First-principles data

We ran RPBE//r2SCAN+rVV10 on the reaction O-H* + W(NtBu)2(NMe2)2 → O-W(NtBu)2(NMe2)* + HNMe2 (first ligand exchange) on hydroxylated α-Al2O3 substrate, (0001) face, bridging OH site density 15.3 nm⁻² (surface supercell of 1.37 nm²) (remark: not checked against measurements) and found that its adsorption energy before reaction (negative if bound) is 0.61 eV and its reaction energy (from the separated reactants to the separated products, at the best site found) is 0.66 eV. When the etch step (*O)3TiF + HF(g) → (*O)2TiF2···*OH (HF adding across the Ti-O back bond; Ti in place of the reacting Si atom) on (101) surface of α-cristobalite SiO2 with a single-silanol density of 4.9 nm⁻² (in-plane cell area of 1.63 nm²) is calculated with HSE06-D3(BJ)//r2SCAN+rVV10 with a ωB97M-V cluster correction (remark: not checked against measurements), the adsorption energy before reaction (negative if bound) is -0.41 eV and the reaction energy (from the separated reactants to the product) is -0.49 eV. When the reaction H2(g) + Cl* → H* + HCl(g) (exchange with a surface group; the two bonds swap partners) at a surface Si atom on Cl-covered Si0.5Ge0.5(001)-2×1, strained to the lattice of Si (−2.0%) (2.36 nm² cell) is calculated with ωB97M-V//r2SCAN+rVV10 (remark: not checked against measurements; one random arrangement of the alloy), the adsorption energy before reaction (negative if bound) is -0.04 eV, the reaction energy (from the separated reactants to the separated products) is 0.72 eV, the reaction energy (from the separated reactants to the adsorbed products, before desorption) is 0.54 eV and the desorption energy of the gaseous product is 0.17 eV. We ran RPBE//r2SCAN+rVV10 on the reaction Si3H8(g) → Si2H5* + SiH3* (dissociative adsorption; the two halves go to facing atoms of two dimer rows) at whichever two nearby dimer atoms give the lowest path (bare Si and bare Si) on clean Si(001)-(2×1) surface (surface supercell of 2.36 nm²) (remark: not checked against measurements) and found that its adsorption energy before reaction (negative if bound) is 0.19 eV and its reaction energy (from the separated reactants to the product, at the best site found) is -1.70 eV. We ran rev-vdW-DF2//r2SCAN+rVV10 on the reaction O-H* + Ti(OiPr)4 → O-Ti(OiPr)3* + iPrOH (first ligand exchange) on OH-covered a-Ta2O5 with 4.7 OH nm⁻² (surface supercell of 1.27 nm²) (remark: not checked against measurements; one patch of a glass that a learned potential made) and found that its adsorption energy before reaction (negative if bound) is -1.95 eV, its reaction energy (from the separated reactants to the separated products) is -0.90 eV, its reaction energy (from the separated reactants to the separated products, at the best site found) is -1.35 eV, its reaction energy (from the separated reactants to the adsorbed products, before desorption) is -1.72 eV and its desorption energy of the gaseous product is 0.82 eV. We ran HSE06-D3(BJ)//r2SCAN+rVV10 on the etch step CHF3(g) → CHF2 (on 1 O and 1 Zr) + F (on 2 Zr) (CHF3 breaking its C-F bond) on adsorbate-free m-ZrO2(-111) (cell area 1.33 nm²) (remark: not checked against measurements) and found that its adsorption energy before reaction (negative if bound) is -0.59 eV and its reaction energy (from the separated reactants to the product) is -2.22 eV. We ran r2SCAN+rVV10 on the ligand transfer F* + SiHCl(CH3)2 → Cl* + SiHF(CH3)2, which hands Cl to the added Al atom (originally bonded to 5 F) on α-AlF3(01-12) with one extra AlF3 formula unit (cell area 1.92 nm²) (remark: not checked against measurements) and found that its adsorption energy before reaction (negative if bound) is -1.10 eV, its reaction energy (from the separated reactants to the separated products) is 0.17 eV, its reaction energy (from the separated reactants to the adsorbed products, before desorption) is -0.16 eV, its desorption energy of the gaseous product is 0.33 eV and its reaction energy (from the separated reactants to the separated products, in the surface's lowest form found) is -0.08 eV. We ran ωB97M-V//r2SCAN+rVV10 on the reaction N-H* + AlMe2(OiPr) → N-AlMe(OiPr)* + CH4 (first ligand exchange) on β-Si3N4(0001) substrate with reactive-site densities of 6.0 NH2/nm² and 6.0 NH/nm² (surface supercell of 1.50 nm²) (remark: not checked against measurements) and found that its adsorption energy before reaction (negative if bound) is -1.83 eV, its reaction energy (from the separated reactants to the separated products) is -1.48 eV, its reaction energy (from the separated reactants to the separated products, at the best site found) is -2.35 eV, its reaction energy (from the separated reactants to the adsorbed products, before desorption) is -1.69 eV and its desorption energy of the gaseous product is 0.21 eV.